Calculated properties

According to HSE, IrAg7 in Fm-3m has a lowest ω_opt(Γ) (< 0 if imaginary) of 75.22 cm-1.
According to HSE, RbOsF₆ in R3̄m, rhombohedral (lattice fixed to that of CsOsF₆) has a lowest ω_opt(Γ) (< 0 if imaginary) of 20.07 cm-1.
According to r²SCAN, ordered InP₀.₂₅As₀.₅Sb₀.₂₅ in P4̄m2, tetragonal (remark: without LO-TO splitting) has a top zone-centre optical mode of 293 cm-1.
According to LDA, YPdZnGe₂ in I4̄m2, tetragonal (lattice fixed to that of YPdZnSi₂) has a calculated electronic band gap of 0.00 eV.
At the LDA level, ordered Mg₀.₂₅Hg₀.₇₅S₀.₅Te₀.₅ in R3m, rhombohedral shows a formation energy of -0.32 eV/atom.
According to HSE, MoCoRh₅Al in Pmmm, orthorhombic has a DOS near EF (about ±0.2 eV) of 0.367 states/eV per atom.
According to GGA-PBEsol, GaAl₂P₂As in I4̄m2, tetragonal (uniaxial strain ∥ [110]: +3%) has a calculated electronic band gap of 1.28 eV.
At the r²SCAN level, Ru₂RhAl₃ in Cmmm, orthorhombic (lattice fixed to that of Ru₂NiAl₃) shows a DOS near EF (about ±0.2 eV) of 0.556 states/eV per atom.
At the HSE level, MgCdHg₄Te₆ in P3m1, trigonal (+1.5% equibiaxial strain in (0001), other strain components zero) shows a calculated smallest valence-to-conduction band gap at the same k-point of 0.340 eV, an elastic strain energy of 4.547 meV per atom and a mean biaxial stress (tension positive) of 1.391 GPa.
At the HISS+SOC level, Cs2SnCl2I2 in I4/mmm (remark: without LO-TO splitting) shows a top zone-centre optical mode of 112 cm-1.
According to rev-vdW-DF2, Hf₃TeS₂H₃Br₃ in Cm, monoclinic has a reciprocal of the direction-averaged inverse hole effective mass of 0.771 m₀.
At the r²SCAN+D3(BJ) level, Janus SnSSe (uniaxial strain ∥ [112̄0]: +3%) shows a calculated smallest valence-to-conduction band gap at the same k-point of 1.583 eV.
At the PET-OMAD-S (machine-learned potential) level, KRhSe₂ in R3m, rhombohedral shows a G_VRH of 27.20 GPa, a VRH-averaged elastic modulus E of 70.24 GPa, an elastic constant C11 of 107.8 GPa, an elastic constant C12 of 44.60 GPa, an elastic constant C13 of 35.39 GPa and an elastic constant C33 of 71.49 GPa.
According to GGA-PBEsol, CoNiAl₂ in P4/mmm, tetragonal has a magnetic moment of 0.11 μ_B/atom.
According to MACE-MPA-0 (machine-learned potential), ordered InSn₀.₅Ge₀.₅Te₂ in P2/m, monoclinic has a G_VRH of 17.59 GPa, a VRH-averaged elastic modulus E of 46.02 GPa, a Poisson's ratio from the Hill-averaged bulk and shear moduli of 0.308, a vL (polycrystal) of 3.162 km/s, a shear sound speed (polycrystalline) of 1.665 km/s and a θD from the mean sound velocity of 177.5 K.
According to GGA-PBEsol, SnGe in F-43m has a DOS near EF (about ±0.4 eV) of 0.067 states/eV per atom, a maximum zone-centre phonon frequency ω_max of the modelled cell of 226.2 cm-1 and a mixing energy relative to Ge and Sn in the Fd3̄m structure of 29.93 meV per atom.
At the vdW-DF3-opt2 level, ordered TaZr₀.₅Ti₀.₅N₂ in P3m1, trigonal shows a calculated electronic band gap of 0.00 eV.
According to SevenNet-0 (machine-learned potential), MnIrCu₂ in I4/mmm, tetragonal (remark: without LO-TO splitting) has a top zone-centre optical mode of 213 cm-1.
According to r²SCAN, Cd₃Sn₂S₃Se₂ in R3m, rhombohedral (at a pressure of 2 GPa) (remark: without LO-TO splitting) has a top zone-centre optical mode of 253 cm-1.
At the TPSS level, ZrIr₂As₂ in I4/mmm, tetragonal shows a DOS near EF (about ±0.2 eV) of 0.429 states/eV per atom.
According to r²SCAN, ordered In₀.₆Al₀.₄As in R3m, rhombohedral (uniaxial strain ∥ [0001]: +3%) (remark: without LO-TO splitting) has a top zone-centre optical mode of 353 cm-1.
According to GFN1-xTB (tight binding), TiGe₃C₄ in P3m1, trigonal has a bulk elastic modulus of 158 GPa.
According to PET-OMat-S (machine-learned potential), YZrTi₂P₂ in I4mm, tetragonal (remark: without LO-TO splitting) has a top zone-centre optical mode of 327 cm-1.
At the r²SCAN level, Li2MgGa in Fm-3m shows a volume per atom of 16.4 Å3/atom.
At the GFN1-xTB (tight binding) level, Si₅C in P3m1, trigonal (at a pressure of 6 GPa) shows a DOS near EF (about ±0.2 eV) of 0.073 states/eV per atom.
According to HSE, Y2Rh2PbSi in Imma has a vL (polycrystal) of 4.383 km/s, a shear sound speed (polycrystalline) of 2.480 km/s and a θD from the mean sound velocity of 297.7 K.
At the GFN1-xTB (tight binding) level, ordered In₀.₂Al₀.₈P in Imm2, orthorhombic shows a θD from the mean sound velocity of 409.6 K.
According to SevenNet-0 (machine-learned potential), CsBaCO₃F in P6̄m2, hexagonal (remark: without LO-TO splitting) has a top zone-centre optical mode of 1386 cm-1.
According to r²SCAN, In5NP2As2 in R3m (-1.6% biaxial strain in the (0001) plane) has a volume per atom of 24.1 Å3/atom.
At the PET-OMat-S (machine-learned potential) level, BaPtGaSn₂ in I4mm, tetragonal shows a lowest ω_opt(Γ) (< 0 if imaginary) of 61.91 cm-1.
According to PET-OMat-S (machine-learned potential), AlNi₄Sb in F4̄3m, cubic has a lowest ω_opt(Γ) (< 0 if imaginary) of -108.0 cm-1.
At the PET-OMAD-S+D3(BJ) (machine-learned potential) level, ordered AlP₀.₅Sb₀.₅ in R3m, rhombohedral (remark: without LO-TO splitting) shows a top zone-centre optical mode of 431 cm-1.